Calculated properties

Calculations on Mo_Ru in a-Ru50Zr50 (sample mean, one value per site) with RPBE on r²SCAN geometries (remark: not checked against measurements; a learned potential made the glass; sites were chosen for an easy hop of the host's atom) yield a barrier to hop into a neighbouring Ru vacancy of 1.07 eV.

With PBEsol on r²SCAN geometries, we obtain for Al_Ru in a-Ru50Zr50 (sample mean, one value per site) (remark: not checked against measurements; a learned potential made the glass; sites were chosen for an easy hop of the host's atom) a barrier to hop into a neighbouring Ru vacancy of 1.23 eV.

Calculations on Al_Ru in a-Ru46W28N26 (sample mean, one value per site) with RPBE on r²SCAN geometries (remark: not checked against measurements; a learned potential made the glass; only 1 site gave a value; sites were chosen for an easy hop of the host's atom) yield a barrier to hop into a neighbouring Ru vacancy of 0.50 eV and an activation energy of the vacancy hop relative to Ru's own (barrier difference less binding) of -0.07 eV.